{"formula": "LaMg11Zn", "sg": "C2/m", "xc": "r²SCAN", "elastic stiffness C46 [GPa]": 0.0}
{"formula": "Sc4RhZn2Al", "sg": "R-3m", "xc": "r²SCAN", "elastic stiffness C11 [GPa]": 160, "elastic stiffness C12 [GPa]": 74.0, "elastic stiffness C13 [GPa]": 45.7, "elastic stiffness C33 [GPa]": 201, "elastic stiffness C44 [GPa]": 43.8, "elastic stiffness C14 [GPa]": -18.1}